DFT results

With SevenNet-l3i5 (machine-learned potential), we obtain for MgPb3S4 (R-3m) a bulk modulus of 58 GPa.